DFT results

r2SCAN predicts that Nb replacing Ta in TaVN (space group P3m1) (1 out of 9) has a unit cell dimension a of 2.992 Å, a c of 4.639 Å, an average distance from the impurity site to the 3 nearest atoms of 2.167 Å and a relative change in volume per atom of 0.131 %. rev-vdW-DF2 gives a neutral Te vacancy (site 5 of 6) in WMo3S2Te6 (space group Cm) (24 atoms per supercell, pure elements as reference) (remark: doubtful: it includes the strain energy of another functional's geometry) a formation energy E_f of 2.85 eV. HSE12s+SOC gives a two-dimensional crystal of Ca2HgBr6 (space group C2/m) (1-layer slab) a computed VBM–CBM gap of 3.56 eV. r2SCAN+rVV10 gives Sr replacing La in LaNi2O4 (space group C2/c) (1 out of 4) (remark: doubtful: it includes the strain energy of another functional's geometry) a substitution energy E_sub of 2.63 eV. MACE-MPA-0 (machine-learned potential) gives a neutral Au vacancy (7-fold site) in BaCa2Au2 (space group Cmc21) (30-atom cell, from the pure elements) a formation energy E_f of 1.68 eV. PBEsol+DMFT gives neutral interstitial Ti in CaPbTi2O6 (space group Amm2) (40-atom host supercell) a largest persistent d-electron local moment in the paramagnet of 0.933 μ_B and a largest instantaneous d-shell magnetic moment of 1.534 μ_B. r2SCAN gives Zr replacing Y (next to 12 Si) in Y2PtSi3 (space group P6/mmm) (1 out of 8) (remark: doubtful) a substitution energy E_sub of 0.94 eV. r2SCAN predicts that AgCuHgSnTe4 (space group I-4) has a unit cell dimension a of 6.408 Å and a c of 12.50 Å. rVV10 predicts that a two-dimensional crystal of AsSeCl (space group C2/m) (3 layers thick) has a directionally averaged hole effective mass (harmonic mean) of 0.645 m_0. r2SCAN-L predicts that Cs3InBr4 (space group I4/mmm) has a V/N of 45.0 Å^3/atom. r2SCAN gives Fe2Au4Pd3 (space group C2/m) a Fe–neighbour distance averaged over the 12 closest atoms of 2.800 Å. EAM (force field) gives the (11-20) surface of Ag3Cu (space group R-3m) (4.2 Å film) a surface formation energy of 1.08 J/m². HSE12 predicts that the RhPt5 (100) surface (space group Cmmm) (thickness t = 5.8 Å) (remark: doubtful) has a N(E) within ~0.2 eV of EF of 0.699 states/eV per atom. r2SCAN predicts that Pt2Co5Al7 (space group P2/m) has a N(E) within ~0.4 eV of EF of 0.316 states/eV per atom, a spin polarization around the Fermi energy of 36.45 % and a maximum site-projected spin moment of 0.879 μ_B. SevenNet-l3i5 (machine-learned potential) predicts that the VWGe4 (110) surface (space group P4/mmm) (thickness t = 4.6 Å) has a surface formation energy of 0.76 J/m². TM predicts that CuCdHgAlSe4 (space group I-4) has a formation energy per atom of -0.43 eV/atom. rVV10 gives VTeSe4 (space group C2/m) a V/N of 25.4 Å^3/atom. HSE06 gives Sb replacing Ti in NiAs-type TiS (1 out of 18) a N(E) within ~0.4 eV of EF of 0.393 states/eV per atom. SCAN predicts that a neutral Mo vacancy (3-fold site) in TaMoC2 (space group P-6) (36-atom cell) has a N(E) within ~0.4 eV of EF of 0.301 states/eV per atom. r2SCAN+D3(BJ) predicts that ZrVS2Se2 (space group P2/m) has a formation energy per atom of -1.26 eV/atom. vdW-DF2 gives the MgY2CoO6 (11-20) surface (space group R-3) (thickness t = 10.8 Å) a magnetic moment of 0.20 μB/atom. vdW-DF-cx gives the (100) surface of La3AuAg3 (space group Imm2) (9.3 Å film) (remark: doubtful: it includes the strain energy of another functional's geometry) a surface formation energy of 1.22 J/m². LDA predicts that PbMn2O6 (space group P-31m) (remark: not the ground state) has a magnetic moment of 0.57 μB/atom. rVV10 gives a neutral Ag vacancy (site 2 of 2) in AgSAsO (space group P21) (32 atoms per supercell, pure elements as reference) (remark: doubtful: it includes the strain energy of another functional's geometry) a formation energy E_f of 0.67 eV.